First-principles data

We ran r²SCAN+rVV10 on a free-standing (111) film of 4 cation layers cut from polar orthorhombic (Pca21) Hf0.5Zr0.5O2 (polar axis c, Hf and Zr in alternate planes, 1×2 cell, with 1 × (O²⁻ added on the positive face and O²⁻ taken off on the negative face) per 91 Å² cell) (remark: not checked against measurements) and found that its mean cation Bader charge in cation layer 1 (counted from the polarization's positive face) is 2.63 e, its mean cation Bader charge in cation layer 2 (counted from the polarization's positive face) is 2.66 e, its mean cation Bader charge in cation layer 3 (counted from the polarization's positive face) is 2.68 e and its mean cation Bader charge in cation layer 4 (counted from the polarization's positive face) is 2.64 e.
We ran r²SCAN+rVV10 on a free-standing (111)-cut slab of Pbca TiO₂ (brookite) containing 2 layers of metal atoms (indexed on a 9.2 × 5.4 × 5.1 Å cell, bare) (remark: not checked against measurements) and found that its mean cation Bader charge in cation layer 1 (counted from the face with the higher vacuum level) is 2.29 e and its mean cation Bader charge in cation layer 2 (counted from the face with the higher vacuum level) is 2.28 e.
We ran r²SCAN+rVV10 on a free-standing (001) slab of polar orthorhombic (Pca21) HfO₂ with 4 cation layers (polar axis c, with 2 H2O taken up on each face and 1 × (H⁺ taken off on the positive face and H⁺ added on the negative face) per 26 Å² cell) (remark: not checked against measurements) and found that its mean cation Bader charge in cation layer 1 (counted from the polarization's positive face) is 2.66 e, its mean cation Bader charge in cation layer 2 (counted from the polarization's positive face) is 2.66 e, its mean cation Bader charge in cation layer 3 (counted from the polarization's positive face) is 2.66 e and its mean cation Bader charge in cation layer 4 (counted from the polarization's positive face) is 2.67 e.
When a free-standing (011) film of 12 cation layers cut from polar orthorhombic (Pca21) ZrO2 (polar axis c, with 1 × (F⁻ added on the positive face and O replaced by F on the negative face) per 38 Å² cell) is calculated with r²SCAN+rVV10 (remark: not checked against measurements), the mean cation Bader charge in cation layer 1 (counted from the polarization's positive face) is 2.65 e, the mean cation Bader charge in cation layer 2 (counted from the polarization's positive face) is 2.66 e, the mean cation Bader charge in cation layer 3 (counted from the polarization's positive face) is 2.68 e, the mean cation Bader charge in cation layer 4 (counted from the polarization's positive face) is 2.67 e, the mean cation Bader charge in cation layer 5 (counted from the polarization's positive face) is 2.68 e and the mean cation Bader charge in cation layer 6 (counted from the polarization's positive face) is 2.68 e.
When a free-standing (0001) film of 9 cation layers cut from layered hexagonal (P63/mmc) AlN (indexed on a 3.3 × 3.3 × 4.1 Å cell, bare) is calculated with r²SCAN+rVV10 (remark: not checked against measurements), the mean cation Bader charge in cation layer 1 (counted from the surface, mean of both faces) is 2.41 e, the mean cation Bader charge in cation layer 2 (counted from the surface, mean of both faces) is 2.45 e, the mean cation Bader charge in cation layer 3 (counted from the surface, mean of both faces) is 2.45 e, the mean cation Bader charge in cation layer 4 (counted from the surface, mean of both faces) is 2.45 e and the mean cation Bader charge in cation layer 5 (counted from the surface, mean of both faces) is 2.45 e.